Computed values

Calculations on In32P31N (space group P-43m, No. 215) (compare: mixture) with RPBE against the same mixture relaxed again yield an energy in RPBE above the mixture of its competing phases of 20 meV per atom.
With r2SCAN+rVV10, we obtain for Sc4Co3Cu (space group P4/mmm, No. 123) a density of 5.54 g/cm³, an energy above competing phases of -1 meV/atom, a cohesive energy of 4.79 eV/atom and a states at Fermi level of 0.45 per eV per atom.
Calculations on monoclinic Y2MoO6 with the study of doping limits (r2SCAN, against HSE06's band edges) yield a n-type doping limit below the conduction-band bottom of -0.044 eV and a p-type doping limit above the valence-band top of 1.27 eV.
With DFT-r2SCAN, we obtain for BiAlO4 (space group Cmmm, No. 65) a density of 7.44 g/cm³, an energy above competing phases of 104 meV/atom and a cohesive energy of 4.71 eV/atom.
Calculations on the (21-31) surface of Zr7Pd3 (space group P63mc) with DFT-r2SCAN yield a surface energy of 1.7 J/m2.
Calculations on La3Bi2Te(105) surface (space group Immm, No. 71) with r2SCAN+rVV10 yield a surface energy of 0.8 J/m2.
Calculations on AuSbO3 (space group C2/m) with DFT-r2SCAN yield a density of 7.87 g/cm³, a cohesive energy of 3.87 eV/atom and a states at Fermi level of 0.03 per eV per atom.
Calculations on Ag2HgSiSe3S(011) surface (space group P1, No. 1) with DFT-r2SCAN yield a surface energy of 0.3 J/m2.